| Formula | System | Method | Remark | Γ_H2O [H2O per nm²] |
|---|---|---|---|---|
| the (201) surface of antipolar orthorhombic (Pbca) HfO2 | long axis a, with water at a chemical potential of -1.5 eV from a free molecule's energy at 0 K, lowest termination found | r²SCAN+rVV10 | not checked against measurements | 4.1 |
| (110) surface of rock salt (Fm-3m) ZnO | at a water chemical potential of -1.5 eV relative to the isolated molecule at 0 K, lowest termination found | r²SCAN+rVV10 | not checked against measurements | 5.8 |
| (001) surface of α-PbO2-type (Pbcn) TiO2 | at a water chemical potential of -1.0 eV relative to the isolated molecule at 0 K, lowest termination found | r²SCAN+rVV10 | not checked against measurements | 6.0 |